Simulation summary

Mg2MnSe3 (Imm2), (100) surface, t_film = 8.4 Å / PBEsol (remark: not the ground state) / largest local magnetic moment (spin contribution) 4.259 μB